DFT results

With r²SCAN, we obtain for BaTb2PdO5 (P4/mbm) a pressure derivative of the highest mode frequency of 5.9 cm-1/GPa, a γ$_{i}$ of the highest-frequency mode of 1.22, a minimum of −∂ln ω$_{i}$/∂ln V over modes with ω$_{i}$ ≥ 50 cm-1 of 0.72 and a B of 148 GPa.